DFT results

crystal & space group & theory & K0 [GPa] \\
\hline
tetragonal Ca2SnS4 & P-4 & r2SCAN+rVV10 & 38 \\